First-principles data

Q: What does HSE06 give for the N$_{O}$–Y$_{Zr}$ center in monoclinic ZrO$_2$ (P2$_1$/c) (charge -1, spin 1/2, on the O site with 4 Zr at a mean 2.21 Å, about C1 symmetry, nucleus: O with 2 Zr at 2.01 to 2.10 Å and 1 Y at 2.18 Å, 2.68 Å from the atom with the most spin) (remark: this charge is never the stable one)?
A: The ¹⁷O HFC principal value A$_{ii}$ (lowest in magnitude) is -2.74 MHz, the ¹⁷O HFC principal value A$_{ii}$ (second largest in magnitude) is -2.89 MHz, the largest-magnitude principal value of the ¹⁷O hyperfine tensor is -17.2 MHz and the core correction A$_{1c}$ to the ¹⁷O Fermi-contact hyperfine coupling is 3.71 MHz.

Q: What does HSE06 give for Sc on Mg's site next to Sc on Mg's site in MgO (Fm-3m) (charge +1, spin 1/2, about D2h symmetry, nucleus: O with 6 Mg at 2.09 to 2.10 Å, 4.71 Å from the atom with the most spin, mean of 2 alike)?
A: The ¹⁷O HFC principal value A$_{ii}$ (lowest in magnitude) is -1.76 MHz, the ¹⁷O HFC principal value A$_{ii}$ (second largest in magnitude) is -1.79 MHz, the largest-magnitude principal value of the ¹⁷O hyperfine tensor is -2.56 MHz and the core correction A$_{1c}$ to the ¹⁷O Fermi-contact hyperfine coupling is 0.10 MHz.